LiCrCO$_4$ in Pnma, #62 / r2SCAN / maximum spin magnetic moment on a single atom 2.930 Bohr magnetons
In$_5$N$_2$P$_2$As in I$\bar{4}$m2, #119, (001) biaxial strain, ε = +2% / PBEsol / strain along the (001) plane normal -2.676 %
NbO2 in P42/mnm, on the lattice of TiO2 / r2SCAN / D(E) averaged from about 0.2 eV below to about 0.2 eV above E$_F$ 0.578 states/eV per atom
ordered TiSnS$_{3.5}$Se$_{0.5}$, two-dimensional structure, uniaxially strained by +1.6% along a shortest lattice vector / LDA (remark: doubtful) / electron work function 6.25 eV
CuNiAuZn in F$\bar{4}$3m, #216 / PET-OMat-S (machine-learned potential) / elastic tensor component C$_{11}$ 127.6 GPa / elastic tensor component C$_{12}$ 147.2 GPa / elastic tensor component C$_{44}$ 66.58 GPa
Pb2BiNbO6 in P4/mmm / PBEsol (remark: doubtful: it includes the strain energy of another functional's geometry) / E$_f$ -1.52 eV per atom
ordered AlP$_{0.75}$As$_{0.25}$ in Amm2, #38 / PBE / hole conductivity effective mass (directional harmonic mean) 0.305 m0 / modulus of rigidity (Hill average) 45.21 GPa / modulus of elasticity (Hill average) 113.8 GPa
SnCdO2 in P4mm / PBE0@PBE / computed E$_{gap}$ 1.80 eV